Fr$_2$Rb$_6$TeSe$_3$ (#42) | r²SCAN | average distance between Se and its 8 nearest neighbours: 3.578 angstrom